{"compound": "mercury beryllium sulfide (Hg3BeS4)", "space_group": "I-42m, no. 121", "method": "the RPA on a reaction (on r²SCAN's orbitals)", "RPA-calculated energy change on liberating solid sulfur [eV per S atom]": 0.35}